r²SCAN+rVV10 predicts that h-BN in P63/mmc (+1% uniaxial strain along [11-20], other dimensions held) has an E$_{strain}$ of 2.397 meV atom⁻¹ and a uniaxial stress (tension positive) of 9.103 GPa.
PET-OMAD-S (machine-learned potential) gives CsHF in C2/m, No. 12 (uniaxial [100] strain of +1.5%) an E$_{strain}$ of 0.567 meV atom⁻¹ and a uniaxial stress (tension positive) of 0.514 GPa.
SevenNet-0 (machine-learned potential) predicts that MnNi$_3$Ga$_2$ in P$\bar{3}$m1, No. 164 (+1.5% (0001) biaxial strain) has an E$_{strain}$ of 4.596 meV atom⁻¹ and an average in-plane normal stress (+ tensile, − compressive) of 3.919 GPa.
LDA gives MgCa$_2$F$_6$ in P$\bar{3}$1m, No. 162 (+3% strain along the [0001] axis, no transverse cell relaxation) an E$_{strain}$ of 2.291 meV atom⁻¹ and a uniaxial stress (tension positive) of 2.667 GPa.
GGA-PBEsol gives rock-salt CaSe (uniaxial [111] strain of +1%) an E$_{strain}$ of 0.532 meV atom⁻¹ and a uniaxial stress (tension positive) of 0.704 GPa.
PET-OMat-S (machine-learned potential) gives FePdPt$_2$ in P4/mmm, No. 123 (uniaxial [110] strain of -0.75%) an E$_{strain}$ of 0.586 meV atom⁻¹ and a uniaxial stress (tension positive) of -1.749 GPa.
r²SCAN predicts that Ga$_3$Al$_2$N$_4$P in Cm, No. 8 (+1% (010) biaxial strain) has an E$_{strain}$ of 2.835 meV atom⁻¹ and an average in-plane normal stress (+ tensile, − compressive) of 3.626 GPa.
LDA gives cubic Na$_3$Sb (+2.25% (001) biaxial strain) an E$_{strain}$ of 1.046 meV atom⁻¹ and an average in-plane normal stress (+ tensile, − compressive) of 0.414 GPa.
WC gives Rb2KTeH in P4/mmm (+3% uniaxial strain along [100]) an E$_{strain}$ of 2.640 meV atom⁻¹ and a uniaxial stress (tension positive) of 0.892 GPa.
GGA-PBEsol predicts that AlScN$_2$ in C2/m, No. 12 (+3% (100) biaxial strain, out-of-plane dimension fixed) has an E$_{strain}$ of 29.80 meV atom⁻¹ and an average in-plane normal stress (+ tensile, − compressive) of 15.11 GPa.
r²SCAN+SOC gives CsPbTlCl$_6$ in P312, No. 149 (+2% (11$\bar{2}$0) biaxial strain, out-of-plane dimension fixed) an E$_{strain}$ of 2.298 meV atom⁻¹ and an average in-plane normal stress (+ tensile, − compressive) of 0.462 GPa.
GGA-PBEsol gives BeHg4Se5 in I-4 (+2% biaxial strain in the (001) plane, other dimensions held) an E$_{strain}$ of 7.170 meV atom⁻¹ and an average in-plane normal stress (+ tensile, − compressive) of 2.128 GPa.